At the r2SCAN+rVV10 level, amorphous Si80P20 oxide (remark: a learned potential made the glass) shows a harmonic heat capacity (500 K) of 0.964 J/(g K) and a harmonic heat capacity (600 K) of 1.03 J/(g K).
At the r2SCAN+rVV10 level, amorphous Si–C–H (57 at.% Si, 8 at.% C and 35 at.% H, mass density 2.213 g cm⁻³) (remark: a learned potential made the glass; the alloy has partly unmixed) shows a harmonic heat capacity (500 K) of 1.06 J/(g K) and a harmonic heat capacity (600 K) of 1.12 J/(g K).